| crystal | system | method | remark | result |
|---|---|---|---|---|
| thermal AB-cycle ALD of CoSi2 (A = Co2(CO)8, B = SiH2I2) on Co/Si-terminated CoSi2(110) | doses: 10 Pa for 2 s then 100 Pa for 10 s, with 5 s purges | a mean-field microkinetic model on rev-vdW-DF2 (worse than guessing on published processes) | this model missed its lab check; growth from the precursor alone may be false; the model has no sink for the precursor's carbon, so any that stays limits growth; self-limited growth, with solid C favoured; the amount may depend on the film's assumed reach | net Co growth per cycle (100 °C) 16 atoms/nm²; net Si growth per cycle (100 °C) 31 atoms/nm² |
| thermal-mode ALD Co on Co(0001) (precursor: Co2(CO)8, co-reactant: HCHO) | doses: 10 Pa for 2 s then 100 Pa for 10 s, with 5 s purges | a mean-field microkinetic model on optB88-vdW//rev-vdW-DF2 (worse than guessing on published processes) | this model missed its lab check; the model has no sink for the precursor's carbon, so any that stays limits growth; saturation is unsure, as dense layers rebuild the surface; no growth of Co, with solid C favoured; that may be false, as this functional puts deposition too far uphill; a gap in growth may be false, as a full layer can jam in the model | net Co growth per cycle (200 °C) 0.00 atoms/nm² |